{"formula": "MgCdZnO3", "sg": "P3m1", "xc": "GGA-PBE", "calculated bandgap [eV]": 1.02}